α-cristobalite SiO2(101) with 4.9 single silanols per nm², band of the bend of OH bonded to Hf and Si (mixed with the Si-O stretch of OH bonded to Si; bend of OH bonded to Si; the higher in wavenumber of 2 such; 2 modes per cell) at the reacting site before the step Hf-O-H* + SiH(NMe2)3 → Hf-O-SiH(NMe2)2* + HNMe2 (earlier: HfCl4 binds at O-H and loses Cl as HCl, then H2O replaces the grafted group's Cl with OH, releasing HCl (three times)), 1.6 nm² cell | PBEsol (remark: such values missed their lab check in r2SCAN+rVV10) | intensity-weighted ⟨ν̃_harm⟩: 972 cm⁻¹